compound  space group  case  theory  remark  result
CsHg  P-1  (001) surface, ending in Hg over Cs  r²SCAN  -  surface energy 0.3 J/m2
ScY7O12(110) surface  C2/c, monoclinic  Y termination above Y2O3, from the bulk band edges  r²SCAN  -  ionization potential 4.9 eV
NiP2Se6  C2  -  HSE06  -  theoretical layer band gap 0.99 eV
Ag4Sc5Si6(100) surface  Immm, orthorhombic  Ag4Sc5Si6 termination above Ag4Sc5Si6  r²SCAN  -  outer atoms move out from slab middle (Ag) -0.07 Å
Ni5Sb2  C2/m  (20-1) surface, ending in NiSb over Ni3Sb  r²SCAN  -  work function 4.6 eV
K3Ge(OH)S3·H2O  P-1, triclinic  F-on-S substitution (F(S)), 2i position, fractional coordinates 0.16, 0.89, 0.74  HSE06  -  transition level above valence band (+1/-1) 2.63 eV; transition level below conduction band (+1/-1) 1.64 eV
zircon-type ZrSiO4  -  H diffusing interstitially, 1- charge state  r²SCAN  this method missed its lab check  migration barrier (in all three dimensions) 0.38 eV
PdIr2Mg6  P-3m1, trigonal  interchange of one Ir atom and one Pd atom, charge: 0  r²SCAN  -  energy to exchange two nearby atoms 0.45 eV